formula & system & theory & remark & log10 of the backward rate constant in s⁻¹ (300 °C, per site at unit coverages) \\
\hline
reaction MoF5* + BH2* → MoF4* + BH2F* on Mo(110) precovered with 23.2 B per nm² & 1.12 nm² cell & harmonic transition-state theory on RPBE//rev-vdW-DF2 & an adsorbed state may be short-lived; a ligand has nearly left the adsorbed molecule; a bond is so stretched that an adsorbate may be little more than its pieces; the barrier may be too low, as DFT didn't follow the whole path; only an estimate, as no saddle converged; further bonds break past the saddle & -8.2 \\